## NiAl5 (Cmmm), neutral Al vacancy (site 1 of 3), 36-atom cell
PBE results
average outward breathing displacement of the defect's nearest neighbours: -0.055 Å
maximum host-atom displacement Δr_max: 0.489 Å

## ellisite (Tl3AsS3)
PET-MAD-S 1.6 (machine-learned potential) results
enthalpy of formation: -0.43 eV per atom

## trigonal ordered Cd0.5Zn0.5Te(11-20) slab (P3m1, No. 156), 6.8 Å film
PBE results
specific surface energy: 0.18 J m-2

## ordered GeS1.5Se0.5, P at the S position (P_S) (site 1 of 3) in a sheet, 16.7% P
PBEsol results
remark: doubtful
work function φ: 5.65 eV